Simulation summary

## Ba₄SiCl₄ [C2/m], (010) face, 9.3 Å film
HSE06 results
E_surf: 0.39 J m⁻²

## Nb₄AuSiC₂ [P-6m2]
MACE-MPA-0 (machine-learned potential) results
lowest optical phonon frequency at Γ (imaginary shown as negative): 62.59 cm^-1

## Sr₃Co₂O₄Cl₂ [I4/mmm], (101) face, 7.6 Å film
r2SCAN+rVV10 results
remark: doubtful
spin polarization around the Fermi energy: -13.27 %

## Ca4La2As3O2 [I4/mmm], (101) surface, 8.9 Å film
LDA results
work function φ: 2.28 eV